1. ZnGa4P4S (space group R3m): GGA-PBEsol theoretical E_gap 1.45 eV
2. HfRuI6 (space group P-31m), +1.5% biaxial strain in the (0001) plane: rVV10 theoretical E_gap 1.03 eV
3. MgCu2GeTe3Se (space group Cm): HSE theoretical E_gap 1.00 eV
4. AgMn2GaSe4 (space group I-42m), fixed AgCd2GaSe4 cell: PBE0 theoretical E_gap 2.08 eV
5. ZrVBr6 (space group P-31m), at 1.5 GPa: LDA (remark: doubtful: the gap is so narrow that the bands may be crossed or inverted) theoretical E_gap 0.03 eV
6. ZrVS3Se (space group P3m1): PBEsol+DMFT theoretical E_gap 0.00 eV
7. Cu2MnSiSe2Te2 (space group Fmm2): GW (G₀W₀@HSE06) theoretical E_gap 1.39 eV
8. BaSi6N8O (space group Imm2): B3LYP theoretical E_gap 6.09 eV
9. La5ScIn2N2 (space group I4/mmm): WC theoretical E_gap 0.00 eV
10. Ti2NiPdGa2 (space group P-6m2), 12 GPa: HSE theoretical E_gap 0.00 eV
11. RbLi2Bi (space group Fm-3m): LC-ωPBE theoretical E_gap 4.90 eV
12. PtNi5 (space group P-6m2), -0.75% equibiaxial strain in (0001): PBEsol+DMFT theoretical E_gap 0.00 eV
13. hafnon (hafnium silicate): PBE0 theoretical E_gap 8.14 eV; vs observed: HfSiO4 (amorphous): band gap = 6.0 eV
14. Se5S3 (space group P1), 8 GPa: HSE06+D3 theoretical E_gap 1.38 eV
15. Mg3GeTe4 (space group I-42m): TM theoretical E_gap 0.99 eV
16. Ti3InO (space group Pm-3m): HSE theoretical E_gap 0.00 eV